Computed values

rVV10 run on Mo1 Nb1 S3 (space group P2_1/m) (remark: doubtful: it includes the strain energy of another functional's geometry) finished: heat of formation = -1.02 eV atom⁻¹
revTPSS run on Ge1 O4 Sn1 (space group P-42_1m) (remark: doubtful: it includes the strain energy of another functional's geometry) finished: heat of formation = -1.71 eV atom⁻¹
PET-OMAD-S+D3(BJ) (machine-learned potential) run on cubic sodium thioantimonate finished: heat of formation = -0.90 eV atom⁻¹
r²SCAN run on C1 Ge4 Si14 Sn1 (space group P1) finished: heat of formation = 0.10 eV atom⁻¹
PBEsol run on dinickel germanide (Ni2Ge) (space group Pnma) finished: heat of formation = -0.36 eV atom⁻¹ [lab value: formation enthalpy -26.3 kcal/mol (298 K)]
PBE run on orthorhombic BaF2 (space group Pnma) finished: heat of formation = -3.82 eV atom⁻¹ [lab value: BaF2 (Fm-3m): formation enthalpy -1207.1 kJ/mol (298 K)]
SevenNet-0 (machine-learned potential) run on La1 Y1 (space group P3m1) finished: heat of formation = 0.02 eV atom⁻¹
SevenNet-l3i5+D3(BJ) (machine-learned potential) run on ZrSi2N4 (space group Cc) finished: heat of formation = -1.20 eV atom⁻¹
MACE-MPA-0 (machine-learned potential) run on V3Ga (space group Cmmm) finished: heat of formation = -0.08 eV atom⁻¹
PET-OMat-S (machine-learned potential) run on Co1 Fe2 Ni1 (space group P4/mmm) finished: heat of formation = 0.01 eV atom⁻¹
SevenNet-0 (machine-learned potential) run on Eu1 Se4 V1 (space group I4_1/amd) finished: heat of formation = -0.90 eV atom⁻¹
PBEsol run on CoCu (space group P-6m2) finished: heat of formation = 0.16 eV atom⁻¹
MACE-MPA-0+D3(BJ) (machine-learned potential) run on Ca1 O6 Sr1 Ti2 (space group Fm-3m) finished: heat of formation = -3.35 eV atom⁻¹
PET-MAD-S 1.6 (machine-learned potential) run on Ge1 Mg2 N4 Si1 (space group Pc) finished: heat of formation = -1.07 eV atom⁻¹
r²SCAN run on TaWSe4 (space group Pmmn) (remark: doubtful: it includes the strain energy of another functional's geometry) finished: heat of formation = -0.75 eV atom⁻¹
r²SCAN+D3(BJ) run on Sn2GeTe6, sheet finished: heat of formation = 0.04 eV atom⁻¹
PBEsol run on C1 Hf1 N2 Nb2 (space group P-3m1) finished: heat of formation = -1.30 eV atom⁻¹
r²SCAN+rVV10 run on Ge1 Mg2 O6 Si1 (space group R3) finished: heat of formation = -2.76 eV atom⁻¹
PBEsol run on Al1 Ga7 Pt4 (space group P-43m) finished: heat of formation = -0.62 eV atom⁻¹
rev-vdW-DF2 run on Cl2 Ni1 O2 Sn1 (space group Pmm2), freestanding sheet, thickness 1 layer finished: heat of formation = -1.09 eV atom⁻¹
SevenNet-0 (machine-learned potential) run on O4 Si1 Sn1 (space group P2) finished: heat of formation = -2.08 eV atom⁻¹
PET-OMat-S (machine-learned potential) run on Ti2Pt2GeSi (space group R3m) finished: heat of formation = -0.91 eV atom⁻¹
rSCAN run on Li1 N2 Na1 O6 (space group R-3) (remark: doubtful: it includes the strain energy of another functional's geometry) finished: heat of formation = -1.01 eV atom⁻¹
PBE+D3(BJ) run on Hf2 Se6 V1 (space group C2/m), freestanding sheet, thickness 1 layer finished: heat of formation = -0.96 eV atom⁻¹
PBEsol run on Co4 Hf1 Si4 Zr1 (space group Cmmm) finished: heat of formation = -0.85 eV atom⁻¹
LDA run on Co1 Ni1 Si4 (space group R-3m) (remark: doubtful: it includes the strain energy of another functional's geometry) finished: heat of formation = -0.57 eV atom⁻¹
PBE+D3(BJ) run on As2S3 (space group P-1), sheet, 1 layer finished: heat of formation = -0.08 eV atom⁻¹
MS2 run on In4Sb3N (space group P-43m) (remark: doubtful: it includes the strain energy of another functional's geometry) finished: heat of formation = 0.15 eV atom⁻¹
PBEsol run on In3 La1 (space group Pm-3m) finished: heat of formation = -0.53 eV atom⁻¹ [lab value: formation enthalpy -49.94 kcal/mol (AuCu3 type, 298 K, DTA)]
PBEsol run on RbMo3Te3 (space group P63/m) finished: heat of formation = -0.49 eV atom⁻¹
PBE run on C3 N3 Nb1 Ru1 Ti4 (space group Pm) finished: heat of formation = -0.88 eV atom⁻¹
rVV10 run on Ge1 S4 Sn1 (space group I4_1/a) finished: heat of formation = -0.43 eV atom⁻¹